Computed values

Crystal, Symmetry, Case, Theory, Remark, Electron effective mass [electron masses]
Ba2ZnO3, P-3m1, -, rMS-RPBEl, -, 0.38
triclinic C22H12N2O2S, P-1, at 1.5 GPa, r2SCAN+D3(BJ), doubtful, 3.86
rhombohedral Cd3Mg2S2Te3, R3m, -, r²SCAN, -, 0.19
trigonal CdMg2O4Zn, P3m1, +2.4% biaxial strain in the (0001) plane, r²SCAN, -, 0.30
tetragonal MgPb4SSe4, I4/m, at 1.5 GPa, AM05, -, 0.20
Cd3Mg2Te5, R3m, -, PBEsol, -, 0.10
monoclinic Ge2O3Sn, P21/m, -, rev-vdW-DF2, -, 0.33
monoclinic O8Si3Ti, P2/m, "+1.5% biaxial strain in the (001) plane, other dimensions held", r²SCAN, doubtful, 1.20
rhombohedral ordered MgSe0.125Te0.875, R3m, -, r²SCAN, -, 0.29
cubic La2S7Zr2, Fd-3m, -, SG4, -, 0.32
C10F4N4S4, P21/c, on the lattice of C10H4N4S4, LDA, -, 1.91
monoclinic tristrontium dinitride, C2/m, -1.5% uniaxial strain along [100], PBEsol, -, 0.23
TlPbI3, Cmcm, +1.2% biaxial strain in the (001) plane, r²SCAN, -, 0.39
orthorhombic O8V2W, Cmm2, "+1% biaxial strain in the (001) plane, other dimensions held", PBEsol, -, 0.79
monoclinic C4OS5, Pc, at 2 GPa, HSE06+D3, -, 1.35
Se, C2221, "-3% uniaxial strain along [010], other dimensions held", HSE12, -, 0.59